- Rh2Ge on β-Ga2O3(001): r²SCAN interface energy 1.76 J/m²
- PdCu3 on Si(110): r²SCAN interface energy -0.12 J/m²
- Zr2Ga/GaAs(001) stack: r²SCAN interface energy -0.13 J/m²
- Pt3Ga/ZnO(10-10) stack: r²SCAN interface energy 1.00 J/m²
- V3Pd/GaN(0001) stack: r²SCAN interface energy 0.46 J/m²
- C49-TiSi2/ZnTe(110) stack: r²SCAN interface energy 0.95 J/m²
- V/3C-SiC(110) stack: r²SCAN interface energy 0.78 J/m²
- CaAu5/β-Ga2O3(100) stack: r²SCAN interface energy -1.21 J/m²
- HfRh3/Ge(111) stack: r²SCAN interface energy 0.45 J/m²
- V3Pd/AlGaN2(10-10) stack: r²SCAN interface energy -0.57 J/m²
- TiAl2/AlN(0001) stack: r²SCAN interface energy 1.77 J/m²
- PdGe/InGaAs2(001) stack: r²SCAN interface energy 0.76 J/m²